Simulation summary

Compound  System  Functional  Remark  Total energy relative to the ferroelectric orthorhombic (Pca2_1) film [meV per formula unit]
Hf0.5Zr0.5O2, o-phase, Pbca, antipolar  epitaxially strained to the (011) plane of the polar phase at -3% biaxial strain, in its own lowest-energy orientation, single Hf16Zr16O64 SQS  HSE06 on r2SCAN+rVV10 geometries  not checked against measurements  -15.9